DFT results

Calculations on Hf3SnS8 (#164) (+2% biaxial strain in the (0001) plane) with PBE+D3(BJ) yield an electron effective mass of 0.59 m0.